DFT results

C14H15BrClN3O3 in P-1 | r2SCAN+rVV10 | hole mass (at 19° from [101]): 1.9 m_e | hole mass (at 16° from b): 11 m_e | hole mass (at 2° from [10−1]): 22 m_e
VScRbBr6 in P-31c | r2SCAN+U+rVV10 | magnetisation: 0.11 T
Au6Cu5Pd in Immm | r2SCAN meta-GGA | interband ε2 (0.5 eV): 61 | interband ε2 (0.75 eV): 18 | interband ε2 (1 eV): 8.3 | interband ε2 (1.25 eV): 5.9 | interband ε2 (1.5 eV): 7.5 | interband ε2 (2 eV): 10
MnDyCsCl6 in P312 | r2SCAN+U+rVV10 shifted to the HSE06 gap (remark: 4f levels left out) | onset of direct absorption at 1 per μm: 5.70 eV | computed onset above band gap: 0.22 eV | onset of direct absorption at 10 per μm: 6.68 eV | direct absorption at 589 nm: 0.00 per μm | efficiency of an ideal solar cell 0.5 μm thick by direct absorption: 0.0 %
Au8Al in I4/mmm | r2SCAN meta-GGA | states at Fermi level with spin-orbit coupling: 0.30 per eV per atom
PaGa2KBr8 in P2/m | r2SCAN+SOC | r2SCAN gap with the coupling: 0.60 eV
Pt4Fe3W2 in C2/m | r2SCAN meta-GGA | mean Bader basin volume (W): 13.9 Å³ | mean Bader basin volume (Fe): 10.4 Å³ | mean Bader basin volume (Pt): 17.3 Å³
La5Cu4AuAl15 in I4mm | r2SCAN meta-GGA | states at the Fermi level: 0.26 per eV per atom
KLi4TlBi2 in P4/mmm | r2SCAN meta-GGA | hole mass (in the ab plane): 1.2 m_e | hole mass (along c): 0.039 m_e
GaAl2Ge in R3m | r2SCAN meta-GGA | permittivity at 633 nm (ε1): -20 | permittivity at 633 nm (ε2): 49
MnH4P2O4 in R-3 | r2SCAN meta-GGA | mean Bader charge (Mn): 1.61 e | mean Bader charge (H): -0.57 e | mean Bader charge (P): 3.44 e | mean Bader charge (O): -1.55 e
AuAgMn in I4mm | r2SCAN meta-GGA | log moment slope with log volume: 0.28 | hydrostatic bulk modulus: 112 GPa
Na4Y3CrS8 in R-3m | r2SCAN meta-GGA | volume: 21.5 Å³/atom
IrLaSbO6 in P312 | HSE06 hybrid DFT | computed least direct gap: 1.66 eV
ZnCaTlBr5 in C2/c | r2SCAN+rVV10 | field gradient Vzz (Zn): -1.33 ×10²¹ V/m² | field gradient's asymmetry (Zn): 0.31 | quadrupole coupling size (Zn): 3.92 MHz | highest NQR line (Zn): 1.16 MHz
PtZnGa in Cm | r2SCAN meta-GGA | electrons per atom (filled shells, Pt 5d): 9.1 | band centre from the Fermi level (filled shells, Pt 5d): -3.72 eV | electrons per atom (filled shells, Zn 3d): 10 | band centre from the Fermi level (filled shells, Zn 3d): -7.38 eV | electrons per atom (filled shells, Ga 4s): 1.4 | band centre from the Fermi level (filled shells, Ga 4s): -6.66 eV
Fe2NbB4 in Immm | r2SCAN meta-GGA | interband ε2 (3 eV): 15 | interband ε2 (5 eV): 11
IrSrTeO6 in P-31c | r2SCAN shifted to the HSE06 gap | computed onset above band gap: 0.03 eV | onset of direct absorption at 10 per μm: 1.86 eV | direct absorption at 589 nm: 20 per μm | efficiency of an ideal solar cell 0.5 μm thick by direct absorption: 22.1 %
IrRuCo in Imm2 | r2SCAN meta-GGA | colour CIELAB (L*): 88 | colour CIELAB (a*): 0.00 | colour CIELAB (b*): 0.00 | colour CIELAB (C*): 0.00
NpPb2Cs2S6 in C2/m | HSE06 hybrid DFT | computed least direct gap: 1.46 eV
MoTaB in Cmcm | r2SCAN meta-GGA | states at Fermi level with spin-orbit coupling: 0.30 per eV per atom
In3NiMgLa in Pmma | r2SCAN meta-GGA | nearest neighbours (Mg–Ni): 2.56 Å | nearest neighbours (Ni–In): 2.75 Å | nearest neighbours (La–Ni): 3.00 Å
Ca2PtGe2Si in Fmmm | r2SCAN meta-GGA | nearest neighbours (Pt–Si): 2.31 Å | nearest neighbours (Ge–Si): 2.38 Å | nearest neighbours (Ca–Ge): 3.21 Å
MnCr in Pm-3m | r2SCAN meta-GGA | plasma frequency: 5.22 eV | rms Fermi velocity: 4.72 ×10⁵ m/s | resistivity times mean free path: 9.40 ×10⁻¹⁶ Ω m² | spin polarisation of current: 61 %